DFT results

According to HSEsol, Y2Mn2Ga (space group Cmmm) has a lowest zone-centre optic mode frequency (negative when imaginary) of -109.4 1/cm.
According to vdW-DF-cx, Au5Sn (space group No. 155) has a lowest zone-centre optic mode frequency (negative when imaginary) of 53.66 1/cm.
At the GGA-PBEsol level, Ti2NbAl9 (space group No. 69) shows a lowest zone-centre optic mode frequency (negative when imaginary) of 124.5 1/cm, a λep of 0.143 and an electron MFP at room temperature of 15.18 nm.
According to MACE-MPA-0 (machine-learned potential), Pd4SiGe (space group No. 74) has a lowest zone-centre optic mode frequency (negative when imaginary) of -25.44 1/cm.